Computed values

HSE06 on r²SCAN geometries run on amorphous oxide of Ga and Zn in the atomic ratio 1:2, O atom (bonded to 3 Ga; 3.67 Å from the defect) at interstitial H (charge -1; as a hydroxyl; nearest metals Ga at 2.3 Å, Ga at 2.5 Å, Ga at 2.6 Å, Zn at 3.1 Å and Zn at 3.1 Å) (remark: such values missed their lab check; a learned potential made the glass; metals trap two of the electrons, and in HSE06 such forms are almost never as stable as charge +1) finished: nuclear quadrupole coupling constant C_Q of ¹⁷O = 6.21 MHz
HSE06 on r²SCAN geometries run on non-crystalline In–Ga–Zn oxide with [In]:[Ga]:[Zn] = 5:1:6, O atom (bonded to 2 In and 2 Zn; 2.42 Å from the defect) at interstitial H (charge -1; as a hydroxyl; nearest metals Zn at 2.3 Å, Zn at 2.4 Å, Zn at 2.8 Å, Zn at 2.8 Å and In at 2.8 Å) (remark: such values missed their lab check; a learned potential made the glass; it may ionize in a larger cell; metals trap two of the electrons, and in HSE06 such forms are almost never as stable as charge +1; includes a lasting rearrangement of the glass) finished: nuclear quadrupole coupling constant C_Q of ¹⁷O = -2.01 MHz
ωB97M-V/C-PCM//B3LYP-D4 run on aqueous cleavage of the Zn-O bond of Zn(OH)(H2O)2-OIn(OH)2(H2O) (a cluster model of an oxide of In, Ga, Zn or Sn, such as IGZO or ITO) by HF with H3O⁺, via initial addition of the incoming ligand to the metal, 1 M etchant as a preformed complex, 3 added explicit waters (remark: this method missed its lab check; the metal has fewer neighbors than in many solids, so may react far more easily than its film; the metal may hold too few waters; ωB97M-V's barriers on metals are below measured ones; forms with a further bridge, which can be much lower, were left out) finished: Gibbs energy of activation at 25 °C taken as the largest increase from the reactants or any preceding minimum = 51.2 kJ mol⁻¹, log10 k (Eyring, per bond, k in s⁻¹, 25 °C, 1 M preassociated etchant) = 3.8
r²SCAN+rVV10 run on polar Pca2₁ phase of ZrO2 with 25 cat.% Sn, mechanically free, single SQS configuration Zr24Sn8O64, uniform polarization flip, spacer layers turn polar and polar layers turn into spacers (remark: not checked against measurements) finished: polarization switching barrier = 15.1 meV per formula unit, reaction energy of polarization switching, E_final − E_initial, without dopant rearrangement = -5.6 meV per formula unit, ferroelectric polarization Ps along c, half of the total reversal 2P_s = 36.8 μC cm⁻²
ωB97M-V//ωB97X-D3(BJ) run on gas-phase dissociative electron attachment e⁻ + AlMe3(PMe3) → AlMe2(PMe3) + CH3⁻ (remark: not checked against measurements) finished: thermochemical threshold at 0 K = 3.64 eV
transition-state theory on r²SCAN+rVV10 run on amorphous Al2O3 with 7.2 OH/nm², reaction OH* + CF3C2H4SH → C3H4F3S* + H2O, in-plane cell area 1.11 nm², pressure of the gas 10 Pa (remark: this method missed its lab check on sticking probabilities; a lower path may exist; one patch of a glass that a learned potential made; the slab has a lower form) finished: log10 of the net turnover frequency in s⁻¹ at 150 °C, neglecting competing reactions = -2.0, log10 of the net turnover frequency in s⁻¹ at 250 °C, neglecting competing reactions = -2.0, log10 of the net turnover frequency in s⁻¹ at 350 °C, neglecting competing reactions = -2.0, log10 of the net turnover frequency in s⁻¹ at 450 °C, neglecting competing reactions = -1.9
DD-PBE0 on HSE06 geometries run on wurtzite GaN [P63mc], Ge on Ga's site next to a vacancy of Ga, charge 0, spin 1, about C1 symmetry, nucleus: N with 3 Ga at 1.92 to 1.93 Å, with the most spin finished: a_iso(¹⁴N) = 16.7 MHz, dipolar hyperfine coupling T of ¹⁴N (A∥ = A_iso + 2T) = 18.7 MHz, e²Qq/h (¹⁴N) = 3.96 MHz, spin density integrated over the atom's Voronoi cell = 0.817 electrons
ωB97X-D3(BJ) run on gaseous CS⁺, doublet, cation of: carbon monosulfide finished: C Hirshfeld charge = 0.38 e, S Hirshfeld charge = 0.62 e, C Hirshfeld spin population = 1.04, S Hirshfeld spin population = -0.04